stibnite S₃Sb₂ (Pnma), Nb_Sb center, Wyckoff 4c, CN = 5 (S), d_avg = 2.70 Å
functional: r²SCAN+rVV10
Bader charge on Nb for defect charge state q = +2: 2.02 e
Bader charge on Nb for defect charge state q = +1: 1.88 e
Bader charge on Nb for defect charge state q = 0: 1.69 e
Bader charge on Nb for defect charge state q = -2: 1.66 e
Bader charge on Nb for defect charge state q = -4: 1.65 e